First-principles data

PBEsol predicts that Mg3CdHg2S6 (C2/m, monoclinic) has an ω_max(Γ) of the simulation cell of 401.9 1/cm and an energy of mixing ΔE_mix (reference states: MgHgS2 and MgCdS2, both in space group R-3m) of -1.449 meV per atom. MS-B86bl predicts that Fe2PdAl3 (P-3m1) has an electronic density of states near the Fermi level (within about 0.4 eV) of 0.425 states/eV per atom and an energy of mixing ΔE_mix (reference states: FeAl and PdAl, both in space group Pm-3m) of -41.69 meV per atom. HSE06 predicts that Sr2RuGa (R3m, rhombohedral) (at p = 4.5 GPa) has a lowest ω_opt(Γ) (< 0 if imaginary) of 82.35 1/cm. MACE-MPA-0 (machine-learned potential) gives VHfCN (P4/nmm, tetragonal) a ΔH_f of -1.1 eV/atom.